Relaxed structures from a DFT study of interstitial H near the interface of Al2O3 on 4H-SiC(0001)

They can include metastable forms and reference structures, such as a clean host or a free molecule. Learned potentials proposed many of the starting structures, and made any amorphous part.

A periodic cell (Al50C75H5O81Si75, charge -1), relaxed in r2SCAN:
286
Lattice="11.0974 0 0 -0.4268 11.0892 0 0.2194 0.2714 24.2736" pbc="T T T"
C 8.182 0.747 0.118
C 2.267 2.258 0.202
C 10.304 3.024 0.218
C 7.299 3.704 0.239
C 4.298 4.433 0.208
C 6.494 6.636 0.207
C 0.445 8.197 0.216
C 2.612 10.313 0.232
C 5.191 1.46 0.291
C 1.273 5.148 0.277
C 3.44 7.45 0.282
C 8.656 8.886 0.287
C 5.583 9.576 0.26
C -0.337 11.084 0.272
C 9.457 5.948 0.417
Si 6.494 0.22 0.817
Si 3.483 0.938 0.839
Si 0.481 1.785 0.759
Si 8.603 2.477 0.787
Si 5.603 3.22 0.84
Si 4.759 6.162 0.775
Si 1.689 6.951 0.809
Si 6.894 8.361 0.829
Si 2.633 3.979 0.925
Si 7.732 5.416 0.889
Si 0.928 9.845 0.925
Si 9.011 10.641 0.858
Si 10.687 4.68 0.991
Si 9.918 7.664 0.965
Si 3.911 9.147 0.963
C 6.472 0.257 2.735
C 3.471 0.997 2.745
C 0.508 1.747 2.706
C 8.597 2.477 2.726
C 5.599 3.222 2.748
C 4.745 6.187 2.714
C 1.748 6.907 2.743
C 6.909 8.393 2.744
C 2.61 3.965 2.789
C 10.72 4.697 2.844
C 7.731 5.434 2.785
C 9.882 7.666 2.835
C 3.9 9.14 2.821
C 0.917 9.873 2.806
C 9.027 10.628 2.759
Si 1.768 0.514 3.387
Si 9.882 1.266 3.366
Si 6.892 1.987 3.365
Si 3.903 2.724 3.385
Si 0.907 3.459 3.41
Si 9.001 4.195 3.411
Si 6.019 4.951 3.382
Si 3.045 5.703 3.381
Si 0.059 6.429 3.436
Si 8.167 7.162 3.41
Si 5.193 7.9 3.385
Si 2.186 8.633 3.414
Si 10.302 9.397 3.418
Si 7.319 10.123 3.383
Si 4.336 10.87 3.398
C 1.762 0.523 5.292
C 9.877 1.269 5.282
C 6.883 1.996 5.278
C 3.897 2.736 5.289
C 0.91 3.47 5.305
C 9.009 4.212 5.309
C 6.021 4.96 5.288
C 3.044 5.7 5.291
C 0.058 6.434 5.325
C 8.161 7.174 5.308
C 5.182 7.909 5.292
C 2.187 8.642 5.311
C 10.296 9.402 5.31
C 7.31 10.129 5.288
C 4.323 10.875 5.296
Si 6.457 0.273 5.913
Si 3.467 1.016 5.917
Si 0.484 1.75 5.924
Si 8.584 2.49 5.918
Si 5.607 3.234 5.909
Si 2.619 3.971 5.916
Si 10.722 4.705 5.93
Si 7.73 5.451 5.923
Si 4.75 6.191 5.924
Si 1.764 6.923 5.938
Si 9.87 7.675 5.928
Si 6.883 8.407 5.928
Si 3.898 9.145 5.922
Si 0.91 9.885 5.924
Si 9.015 10.634 5.916
C 6.445 0.274 7.805
C 3.465 1.023 7.808
C 0.481 1.756 7.817
C 8.573 2.497 7.817
C 5.608 3.246 7.806
C 2.616 3.979 7.813
C 10.72 4.713 7.823
C 7.736 5.463 7.812
C 4.749 6.199 7.821
C 1.763 6.926 7.829
C 9.868 7.685 7.811
C 6.875 8.415 7.821
C 3.89 9.154 7.823
C 0.911 9.884 7.817
C 9.009 10.641 7.808
Si 8.141 0.769 8.443
Si 5.176 1.52 8.429
Si 2.192 2.257 8.445
Si 10.283 2.983 8.44
Si 4.325 4.473 8.442
Si 9.441 5.966 8.448
Si 8.582 8.915 8.448
Si 10.724 11.114 8.438
Si 7.309 3.755 8.459
Si 1.332 5.203 8.457
Si 6.461 6.687 8.464
Si 3.466 7.43 8.46
Si 0.477 8.157 8.455
Si 5.596 9.642 8.467
Si 2.611 10.394 8.454
C 8.114 0.771 10.342
C 5.172 1.54 10.305
C 10.265 2.978 10.331
C 4.322 4.475 10.344
C 9.455 5.992 10.324
C 8.574 8.931 10.331
C 10.724 11.107 10.327
C 2.194 2.271 10.361
C 7.313 3.785 10.385
C 1.328 5.197 10.367
C 6.467 6.689 10.359
C 3.455 7.431 10.364
C 0.483 8.151 10.357
C 5.581 9.642 10.379
C 2.606 10.411 10.364
Si 0.471 1.754 10.91
Si 8.544 2.492 10.912
Si 5.609 3.255 10.944
Si 8.993 10.653 10.928
Si 6.398 0.285 10.991
Si 3.483 1.056 10.965
Si 2.618 3.995 10.958
Si 10.692 4.722 10.95
Si 4.761 6.205 10.957
Si 1.753 6.91 10.98
Si 9.856 7.717 10.979
Si 6.873 8.414 11.007
Si 3.871 9.155 10.976
Si 0.902 9.873 10.96
Si 7.79 5.529 11.05
H 0.499 1.716 12.386
H 4.724 6.176 12.45
O 10.597 4.695 12.537
O 6.166 0.341 12.619
O 3.615 1.148 12.642
O 8.406 2.433 12.573
O 5.575 3.195 12.62
O 2.748 4.029 12.642
O 9.747 7.915 12.636
O 6.913 8.289 12.608
O 3.733 9.254 12.632
O 0.874 9.684 12.609
O 9.069 10.761 12.564
O 8.034 5.692 12.688
O 1.844 6.875 12.652
Al 4.244 10.836 13.495
Al 3.936 2.906 13.601
Al 8.126 7.486 13.592
Al 9.33 4.219 13.669
Al 2.005 8.529 13.703
Al 10.193 9.479 13.716
Al 9.544 1.106 13.76
Al 6.886 2.413 13.775
Al 2.539 5.492 13.932
O 10.292 2.699 14.143
O 10.517 11.198 14.393
O 7.935 1.079 14.637
O 7.72 3.83 14.602
O 8.719 8.964 14.644
O 2.701 10.214 14.606
O 5.077 1.982 14.673
O 2.064 1.83 14.823
O 3.883 4.449 14.752
O 2.867 7.155 14.764
O 0.469 8.76 14.807
Al 1.13 11.192 14.867
Al 0.689 2.916 15.033
O 1.233 4.664 14.962
O 9.737 5.34 15.065
O 5.164 10.448 15.117
O 7.581 6.904 15.249
Al 7.86 5.219 15.733
Al 6.625 11.25 15.812
Al 0.118 5.614 15.981
Al 3.84 9.697 16.09
Al 4.649 1.528 16.314
Al 8.162 8.467 16.266
Al 4.368 4.501 16.448
Al 2.869 7.259 16.528
O 10.993 2.491 16.617
Al 0.394 8.718 16.646
O 0.626 10.786 16.596
O 6.164 4.463 16.694
O 1.004 6.964 16.731
O 6.313 1.468 16.897
O 4.561 8.067 16.859
O 2.343 8.977 16.892
O 7.312 10.081 16.936
O 3.457 11.214 17.012
O 3.946 2.906 17.217
O 9.733 8.575 17.172
O 8.776 5.102 17.314
O 3.209 5.635 17.323
Al 0.213 1.026 17.54
Al 6.849 3.043 17.611
O 0.236 4.827 17.64
Al 9.946 3.637 17.673
O 7.341 7.501 17.75
O 8.499 2.585 17.901
Al 1.947 10.581 17.87
Al 5.663 7.779 18.236
O 1.788 1.211 18.392
Al 1.727 5.444 18.428
Al 8.684 6.516 18.416
O 10.064 0.229 18.494
O 0.623 9.215 18.641
Al 3.083 2.362 18.669
Al 7.086 10.374 18.728
O 5.583 9.465 19
Al 9.944 9.159 19.052
O 10.456 2.758 19.195
O 6.271 3.549 19.276
O 2.153 3.768 19.314
Al 9.098 1.507 19.36
O 9.882 7.31 19.426
O 2.669 10.245 19.433
O 7.273 0.912 19.52
O 5.455 6.451 19.523
O 8.225 9.42 19.631
O 1.675 6.698 19.715
O 4.257 1.593 19.838
O 8.264 5.496 19.8
Al 1.816 8.556 19.883
Al 6.592 5.157 19.98
Al 4.22 9.822 20.024
Al 0.618 3.376 20.166
O 3.604 8.183 20.156
Al 6.007 2.192 20.397
H 1.945 11.201 20.423
O 0.19 4.912 20.841
Al 9.62 6.278 20.971
Al 4.438 6.961 21.017
O 10.289 9.779 20.987
O 2.045 0.761 21.119
O 9.512 1.052 21.139
Al 8.54 9.245 21.422
Al 3.435 1.825 21.54
Al 1.37 6.107 21.493
Al 11.246 0.689 21.578
O 4.78 3.036 21.609
O 3.373 5.659 21.633
O 8.324 7.421 21.643
O 1.599 9.106 21.615
O 0.423 2.536 21.695
O 4.282 10.384 21.731
O 7.26 2.363 21.775
O 6.493 5.206 21.799
O 5.733 7.928 21.83
O 11.026 7.156 21.862
O 7.151 10.354 21.952
O 9.221 4.675 22.129
Al 8.215 0.916 22.363
Al 6.945 6.841 22.532
Al -0.021 8.874 22.52
Al 7.65 3.97 22.559
Al 10.836 3.965 22.617
Al 4.018 4.282 22.634
Al 5.686 9.578 22.601
Al 2.828 9.655 22.744
O 2.862 2.75 23.011
O 1.196 5.13 23.098
O 3.575 8.077 23.121
O 9.273 9.183 23.139
O 0.014 11.039 23.123
H 5.438 1.75 23.47
H 9.745 6.268 23.606

A periodic cell (Al50C75H5O81Si75, charge +1), relaxed in r2SCAN:
286
Lattice="11.0974 0 0 -0.4268 11.0892 0 0.2194 0.2714 24.2736" pbc="T T T"
C 8.19 0.805 0.175
C 10.314 3.082 0.238
C 7.312 3.747 0.225
C 4.295 4.455 0.204
C 6.481 6.67 0.225
C 8.71 8.905 0.247
C 5.605 9.664 0.171
C 0.014 0.128 0.265
C 5.187 1.535 0.335
C 3.42 7.5 0.282
C 0.461 8.177 0.287
C 2.637 10.489 0.285
C 2.227 2.344 0.361
C 1.273 5.231 0.366
C 9.457 5.98 0.416
Si 6.5 0.292 0.828
Si 8.601 2.519 0.824
Si 4.747 6.195 0.783
Si 6.901 8.418 0.779
Si 0.867 9.927 0.826
Si 0.464 1.851 0.884
Si 5.613 3.279 0.874
Si 7.725 5.454 0.901
Si 1.713 6.992 0.916
Si 3.957 9.209 0.899
Si 8.999 10.688 0.894
Si 3.508 1.093 0.995
Si 2.637 4.057 0.994
Si 9.914 7.688 1.02
Si 10.694 4.738 1.058
C 6.47 0.307 2.742
C 8.601 2.532 2.745
C 4.737 6.238 2.713
C 6.91 8.449 2.707
C 0.913 9.951 2.736
C 3.475 1.073 2.832
C 0.495 1.815 2.776
C 5.605 3.28 2.768
C 2.615 4.039 2.842
C 7.734 5.481 2.787
C 1.754 6.968 2.798
C 3.897 9.209 2.768
C 9.017 10.662 2.777
C 10.716 4.75 2.885
C 9.881 7.707 2.858
Si 1.757 0.573 3.418
Si 9.871 1.308 3.402
Si 6.894 2.036 3.385
Si 3.912 2.803 3.444
Si 8.996 4.244 3.445
Si 6.022 5.007 3.398
Si 3.052 5.765 3.432
Si 8.157 7.212 3.417
Si 5.191 7.957 3.366
Si 2.186 8.707 3.401
Si 10.304 9.448 3.421
Si 7.313 10.168 3.394
Si 4.346 10.921 3.418
Si 0.91 3.521 3.466
Si 0.061 6.48 3.478
C 1.762 0.563 5.306
C 9.875 1.308 5.299
C 6.885 2.038 5.287
C 3.903 2.788 5.322
C 0.914 3.518 5.339
C 9.01 4.256 5.326
C 6.024 5.008 5.293
C 3.05 5.75 5.319
C 0.061 6.478 5.347
C 8.16 7.22 5.306
C 5.181 7.959 5.274
C 2.19 8.701 5.297
C 10.309 9.445 5.306
C 7.312 10.168 5.29
C 4.328 10.915 5.302
Si 6.462 0.312 5.922
Si 3.472 1.056 5.931
Si 0.484 1.79 5.944
Si 8.585 2.53 5.935
Si 5.616 3.28 5.927
Si 2.623 4.021 5.948
Si 7.732 5.497 5.934
Si 4.756 6.241 5.934
Si 9.871 7.719 5.938
Si 6.881 8.45 5.931
Si 3.901 9.189 5.927
Si 0.915 9.928 5.939
Si 9.018 10.67 5.925
Si 10.723 4.749 5.957
Si 1.769 6.976 5.952
C 6.453 0.307 7.804
C 3.471 1.055 7.812
C 0.489 1.786 7.826
C 8.583 2.529 7.82
C 5.619 3.282 7.811
C 2.623 4.015 7.829
C 10.725 4.747 7.836
C 7.743 5.5 7.812
C 4.756 6.239 7.821
C 1.767 6.966 7.836
C 9.873 7.72 7.814
C 6.878 8.447 7.817
C 3.896 9.188 7.824
C 0.917 9.917 7.824
C 9.016 10.668 7.809
Si 8.149 0.799 8.44
Si 5.184 1.552 8.428
Si 10.293 3.012 8.448
Si 4.335 4.51 8.444
Si 8.584 8.942 8.449
Si 10.731 11.143 8.446
Si 2.201 2.287 8.453
Si 7.322 3.789 8.455
Si 1.339 5.238 8.466
Si 9.447 6 8.453
Si 6.466 6.721 8.466
Si 3.473 7.464 8.464
Si 0.481 8.192 8.466
Si 5.604 9.675 8.467
Si 2.617 10.426 8.463
C 8.128 0.789 10.332
C 5.184 1.563 10.299
C 10.281 2.997 10.331
C 4.336 4.501 10.338
C 9.463 6.013 10.325
C 8.578 8.944 10.328
C 10.733 11.126 10.333
C 2.207 2.291 10.361
C 7.333 3.806 10.365
C 1.338 5.22 10.369
C 6.472 6.711 10.353
C 3.463 7.457 10.364
C 0.487 8.177 10.367
C 5.594 9.668 10.376
C 2.614 10.436 10.372
Si 0.486 1.771 10.915
Si 8.56 2.509 10.893
Si 5.633 3.281 10.911
Si 2.632 4.014 10.946
Si 10.7 4.741 10.948
Si 9 10.662 10.911
Si 6.416 0.311 10.979
Si 3.496 1.08 10.967
Si 7.793 5.543 11.033
Si 4.769 6.23 10.957
Si 1.759 6.932 10.975
Si 9.859 7.732 10.98
Si 6.878 8.43 11.01
Si 3.886 9.179 10.967
Si 0.911 9.897 10.978
H 0.536 1.709 12.387
H 4.731 6.198 12.449
O 10.596 4.7 12.532
O 6.198 0.385 12.614
O 3.647 1.176 12.65
O 8.417 2.437 12.552
O 5.632 3.218 12.583
O 2.786 4.027 12.629
O 1.838 6.883 12.643
O 9.732 7.902 12.642
O 6.911 8.278 12.61
O 3.774 9.274 12.619
O 0.885 9.703 12.633
O 9.055 10.728 12.55
O 8.012 5.681 12.673
Al 4.063 2.946 13.528
Al 4.267 10.842 13.467
Al 9.34 4.129 13.631
Al 8.096 7.395 13.568
Al 9.54 1.059 13.743
Al 6.908 2.348 13.736
Al 1.991 8.492 13.693
Al 10.087 9.441 13.715
Al 2.551 5.437 13.922
O 10.322 2.631 14.063
O 10.399 11.108 14.455
O 7.956 1.028 14.613
O 5.158 1.979 14.627
O 7.734 3.758 14.584
O 2.693 10.1 14.614
O 3.965 4.426 14.705
O 8.652 8.884 14.664
O 2.823 7.101 14.761
O 0.429 8.815 14.827
O 1.954 1.594 14.93
O 1.273 4.54 14.938
Al 1.015 10.97 14.864
Al 0.683 2.784 15.007
O 9.753 5.237 15.03
O 5.169 10.452 15.104
O 7.573 6.782 15.24
Al 7.93 5.103 15.729
Al 6.684 11.186 15.788
Al 0.134 5.475 15.946
Al 3.831 9.6 16.023
Al 4.778 1.43 16.237
Al 8.014 8.345 16.226
Al 4.492 4.416 16.38
O 10.849 2.411 16.547
Al 2.796 7.185 16.52
O 0.928 6.889 16.651
Al 0.325 8.601 16.661
O 0.488 10.639 16.698
O 6.262 4.386 16.801
O 4.478 8.008 16.805
O 6.424 1.404 16.908
O 2.266 8.925 16.919
O 7.299 9.993 16.928
O 3.522 11.139 16.945
O 4.073 2.815 17.118
O 3.28 5.526 17.233
O 8.924 5.089 17.302
O 9.545 8.291 17.274
Al 0.235 1.072 17.563
O 0.4 4.647 17.583
Al 10.036 3.584 17.718
O 7.143 7.429 17.692
Al 1.995 10.608 17.68
Al 6.828 2.949 17.802
O 1.894 1.212 18.219
O 8.532 2.705 18.213
Al 5.506 7.774 18.237
Al 1.962 4.987 18.331
Al 8.587 6.538 18.257
O 9.635 11.228 18.446
Al 3.353 2.141 18.586
O 0.366 8.786 18.691
Al 6.979 10.265 18.707
O 5.399 9.464 18.929
Al 9.778 9.48 18.887
O 10.76 2.513 19.102
O 2.442 3.522 19.27
O 2.47 10.268 19.339
Al 9.16 1.451 19.414
O 6.062 3.375 19.434
O 7.418 0.769 19.516
O 4.53 1.14 19.461
O 9.931 6.638 19.513
O 7.749 5.594 19.592
O 1.724 6.176 19.627
O 5.115 6.593 19.642
O 8.112 9.194 19.558
H 2.062 9.447 19.623
Al 0.417 7.361 19.703
Al 4.184 10.374 19.885
Al 6.14 5.093 19.964
Al 1.041 2.778 20.138
Al 5.949 1.753 20.552
O 10.152 9.694 20.75
Al 8.954 5.939 20.811
O 3.494 8.806 20.833
O 9.787 1.152 21.101
O 1.642 1.364 21.08
O 0.675 4.141 21.203
Al 4.293 7.278 21.233
O 5.026 10.996 21.349
Al 8.574 9.121 21.375
Al 1.638 5.717 21.476
O 0.522 7.229 21.512
Al -0.138 11.184 21.539
O 4.516 2.66 21.629
O 3.463 5.632 21.679
O 8.295 7.305 21.686
O 7.327 2.258 21.81
O 6.407 5.153 21.814
O 5.769 8.087 21.909
O 9.202 4.593 21.952
O 1.078 9.835 22.036
O 7.514 10.375 22.031
Al 3.146 1.551 22.095
Al 2.728 9.44 22.316
Al 8.559 0.951 22.425
Al 7.574 3.874 22.542
Al 5.879 9.876 22.459
Al 4.048 4.149 22.633
Al 6.824 6.844 22.579
Al 10.831 4.125 22.734
Al 0.068 8.535 22.696
O 3.043 11.086 23.032
O 3.411 8.008 23.103
O 9.447 9.034 23.093
O 10.98 0.595 23.155
O 2.648 2.888 23.164
O 1.123 5.315 23.208
H 5.403 1.795 23.515
H 9.713 6.299 23.597

A periodic cell (Al50C75H5O81Si75, charge -1), relaxed in r2SCAN:
286
Lattice="11.0974 0 0 -0.4268 11.0892 0 0.2194 0.2714 24.2736" pbc="T T T"
C 8.19 0.781 0.108
C 4.299 4.442 0.15
C 10.341 3.083 0.249
C 6.513 6.675 0.237
C 0.447 8.203 0.201
C 5.608 9.605 0.249
C 2.624 10.337 0.238
C 0.117 0.115 0.303
C 5.194 1.494 0.269
C 2.251 2.322 0.267
C 7.327 3.722 0.257
C 3.47 7.513 0.263
C 8.698 8.917 0.281
C 1.297 5.242 0.399
C 9.473 5.972 0.44
Si 6.5 0.248 0.799
Si 3.497 0.962 0.826
Si 8.615 2.503 0.8
Si 5.606 3.249 0.823
Si 4.763 6.192 0.752
Si 1.732 7.022 0.85
Si 6.917 8.403 0.829
Si 9.037 10.687 0.829
Si 0.478 1.857 0.9
Si 2.661 4.043 0.948
Si 7.74 5.441 0.905
Si 0.941 9.883 0.878
Si 9.935 7.698 0.988
Si 3.922 9.194 0.954
Si 10.722 4.745 1.083
C 6.484 0.297 2.725
C 3.479 1.044 2.742
C 8.617 2.513 2.737
C 5.609 3.259 2.74
C 4.755 6.221 2.706
C 6.931 8.433 2.745
C 9.047 10.672 2.746
C 0.518 1.813 2.784
C 2.63 4.016 2.812
C 7.745 5.466 2.798
C 1.774 6.971 2.772
C 9.898 7.702 2.849
C 3.918 9.184 2.822
C 0.92 9.915 2.784
C 10.729 4.742 2.907
Si 1.783 0.549 3.393
Si 9.888 1.301 3.392
Si 6.902 2.024 3.359
Si 3.917 2.765 3.392
Si 9.006 4.23 3.439
Si 6.027 4.987 3.381
Si 3.065 5.753 3.397
Si 8.18 7.198 3.418
Si 5.207 7.94 3.376
Si 2.205 8.691 3.42
Si 10.316 9.44 3.416
Si 7.336 10.164 3.374
Si 4.349 10.91 3.392
Si 0.933 3.516 3.459
Si 0.082 6.483 3.462
C 1.776 0.554 5.296
C 9.886 1.301 5.298
C 6.895 2.031 5.276
C 3.91 2.771 5.296
C 0.928 3.512 5.337
C 9.019 4.244 5.328
C 6.032 4.993 5.289
C 3.058 5.739 5.303
C 0.075 6.474 5.343
C 8.175 7.206 5.315
C 5.196 7.943 5.289
C 2.201 8.685 5.317
C 10.309 9.438 5.311
C 7.326 10.165 5.283
C 4.338 10.912 5.293
Si 6.471 0.307 5.908
Si 3.482 1.048 5.917
Si 0.498 1.782 5.93
Si 8.592 2.522 5.928
Si 5.621 3.268 5.91
Si 2.638 4.011 5.931
Si 10.734 4.744 5.946
Si 7.739 5.484 5.932
Si 4.764 6.227 5.927
Si 1.782 6.963 5.949
Si 9.882 7.71 5.936
Si 6.895 8.442 5.926
Si 3.915 9.181 5.92
Si 0.922 9.919 5.929
Si 9.027 10.664 5.921
C 6.46 0.304 7.8
C 3.477 1.05 7.805
C 0.494 1.781 7.817
C 8.585 2.524 7.823
C 5.622 3.276 7.807
C 2.631 4.01 7.824
C 10.731 4.743 7.832
C 7.747 5.491 7.82
C 4.761 6.229 7.824
C 1.776 6.957 7.84
C 9.88 7.711 7.818
C 6.887 8.446 7.821
C 3.907 9.183 7.823
C 0.921 9.912 7.818
C 9.023 10.665 7.811
Si 8.156 0.793 8.441
Si 5.189 1.548 8.421
Si 2.204 2.283 8.44
Si 10.299 3.009 8.438
Si 4.34 4.502 8.447
Si 8.593 8.939 8.45
Si 2.623 10.418 8.449
Si 10.738 11.139 8.44
Si 7.321 3.781 8.466
Si 1.342 5.231 8.466
Si 9.452 5.992 8.457
Si 6.471 6.717 8.465
Si 3.482 7.46 8.465
Si 0.489 8.186 8.46
Si 5.611 9.676 8.468
C 8.136 0.787 10.338
C 5.182 1.561 10.293
C 2.203 2.289 10.347
C 10.284 2.996 10.321
C 4.334 4.498 10.347
C 9.463 6.007 10.334
C 8.586 8.945 10.33
C 10.739 11.126 10.329
C 7.326 3.799 10.395
C 1.331 5.216 10.378
C 6.472 6.715 10.353
C 3.469 7.46 10.371
C 0.493 8.174 10.36
C 5.598 9.678 10.387
C 2.617 10.428 10.351
Si 3.488 1.068 10.939
Si 0.485 1.772 10.908
Si 8.573 2.505 10.899
Si 5.617 3.27 10.945
Si 2.627 4.009 10.946
Si 9.012 10.66 10.924
Si 6.42 0.324 10.983
Si 10.69 4.731 10.966
Si 7.788 5.551 11.05
Si 4.771 6.23 10.96
Si 1.763 6.931 10.978
Si 9.868 7.729 10.977
Si 6.883 8.437 11.007
Si 3.889 9.189 10.981
Si 0.92 9.894 10.966
H 0.51 1.737 12.386
H 4.738 6.194 12.453
O 6.22 0.463 12.628
O 3.599 1.154 12.604
O 8.472 2.41 12.56
O 5.579 3.168 12.621
O 2.752 4.014 12.625
O 10.551 4.649 12.552
O 1.845 6.884 12.644
O 9.761 7.897 12.633
O 6.916 8.312 12.605
O 3.772 9.308 12.63
O 0.911 9.707 12.616
O 9.099 10.73 12.561
O 7.984 5.724 12.682
Al 3.949 2.856 13.563
Al 8.097 7.434 13.571
Al 4.273 10.92 13.551
Al 6.903 2.243 13.672
Al 9.335 4.083 13.698
Al 2.066 8.523 13.682
Al 10.168 9.421 13.727
Al 9.573 1.034 13.783
Al 2.549 5.438 13.922
O 10.316 2.617 14.207
O 7.693 3.711 14.538
O 10.473 11.106 14.463
O 7.964 0.983 14.604
O 4.981 1.764 14.604
O 8.703 8.87 14.64
O 2.748 10.163 14.625
O 3.872 4.349 14.731
O 2.907 7.104 14.73
O 0.519 8.798 14.804
O 2.02 1.675 14.861
O 1.228 4.595 14.933
Al 1.104 11.028 14.868
Al 0.726 2.829 15.075
O 9.681 5.229 15.102
O 5.251 10.316 15.078
O 7.541 6.819 15.23
Al 7.748 5.105 15.665
Al 6.675 11.159 15.803
Al 0.099 5.562 15.925
Al 3.918 9.581 16.051
Al 8.122 8.334 16.246
Al 4.677 1.464 16.315
Al 4.352 4.416 16.426
Al 2.877 7.19 16.495
O 6.139 4.387 16.578
O 1.019 6.901 16.638
O 11.074 2.432 16.697
Al 0.436 8.651 16.656
O 0.636 10.664 16.666
O 6.358 1.42 16.792
O 4.566 7.957 16.833
O 2.364 8.911 16.894
O 7.389 10 16.936
O 3.598 11.089 16.995
O 9.727 8.425 17.084
O 3.979 2.835 17.202
O 8.561 4.84 17.313
O 3.193 5.561 17.265
Al 6.949 2.985 17.489
Al 0.373 0.975 17.556
Al 9.92 3.575 17.625
O 0.155 4.813 17.565
O 8.584 2.35 17.695
O 7.255 7.37 17.757
Al 2.099 10.57 17.818
O 1.958 1.169 18.302
Al 1.705 5.334 18.343
Al 5.566 7.628 18.285
Al 8.323 6.147 18.462
Al 3.216 2.313 18.745
O 0.509 8.892 18.66
Al 7.119 10.249 18.726
O 10.392 0.474 18.869
Al 9.879 8.589 18.88
O 5.623 9.341 18.962
O 6.388 3.358 19.131
O 2.11 3.702 19.135
Al 8.976 1.631 19.334
O 10.179 3.08 19.342
O 9.689 6.886 19.312
O 7.354 0.779 19.45
O 2.58 10.107 19.404
O 5.33 6.263 19.548
O 8.377 9.336 19.574
O 4.392 1.408 19.726
O 1.599 6.509 19.698
Al 1.817 8.438 19.838
O 7.907 5.348 19.934
Al 4.203 9.773 19.897
Al 0.663 3.164 20.031
O 3.611 8.071 19.953
Al 6.204 4.822 20.195
Al 5.874 2.155 20.347
Al 10.864 0.275 20.646
O 0.937 1.635 20.838
H 3.465 0.678 21.033
Al 9.321 6.172 20.953
Al 4.387 6.949 20.993
O 10.334 9.641 21.04
O 9.398 1.112 21.123
O 4.903 3.614 21.107
O 0.6 4.36 21.25
Al 8.564 9.2 21.448
Al 1.417 5.972 21.471
O 1.635 8.842 21.626
O 4.465 10.152 21.573
O 3.28 5.741 21.703
O 10.906 6.903 21.71
O 8.292 7.431 21.683
O 2.973 0.404 21.842
O 7.131 2.311 21.789
O 5.734 7.816 21.788
O 6.523 5.2 21.997
O 7.207 10.266 21.973
O 9.213 4.672 22.089
Al 8.154 0.885 22.361
Al 1.775 1.492 22.383
Al 3.995 4.262 22.497
Al 0.031 8.575 22.48
Al 7.625 3.921 22.577
Al 6.916 6.81 22.578
Al 5.69 9.448 22.589
Al 2.897 9.833 22.585
Al 10.804 4.302 22.802
O 2.642 2.92 23.003
O 0.511 0.554 23.124
O 3.698 8.246 23.14
O 9.383 9.188 23.143
O 1.152 5.367 23.264
H 5.394 1.758 23.444
H 9.75 6.319 23.627
